DFT results

1. Ti4HfS4Se6 in No. 156, [1-100] axis strained by -3.6%, remaining dimensions unchanged: r2SCAN+D3(BJ) density of states within about 0.4 eV of the Fermi level 0.272 states/eV per atom, energy relative to the unstrained cell 12.02 meV/atom, uniaxial stress, positive in tension -5.066 GPa